Calculated properties

## amorphous SiO2 with 4.1 OH/nm², band of the symmetric N-C stretch of CH3 bonded to N (one mode per cell) at the reacting site after the step O-H* + O-Hf(C5H5)(NMe2)2* → (O)2Hf(C5H5)(NMe2)* + HNMe2 (earlier: HfCp(NMe2)3 binds at O-H and loses NMe2 as HNMe2), 1.5 nm² cell
PBEsol results
remark: not checked against measurements; one small patch, and a learned potential made the glass; the product may have lower forms
infrared intensity I⊥ (per cell, field perpendicular to the surface plane): 32 km/mol